DFT results

According to r²SCAN, the complex formed by a missing O atom and a missing Mg atom in rock-salt MgO (q = -2) (remark: leaves out electrons in basins with no nucleus) has a Bader charge of Mg (mean over 4 atoms 2.3 Å from the defect's centre) of 1.62 e, a Bader charge of O (mean over 4 atoms 2.5 Å from the defect's centre) of -1.65 e, a Bader charge of Mg (one atom 3.1 Å from the defect's centre, the lower in value of 2 sorts there) of 1.61 e, a Bader charge of Mg (mean over 3 atoms 3.1 Å from the defect's centre, the higher in value of 2 sorts there) of 1.67 e, a Bader charge of O (one atom 3.3 Å from the defect's centre) of -1.64 e and a Bader charge of Mg (mean over 3 atoms 3.7 Å from the defect's centre) of 1.67 e.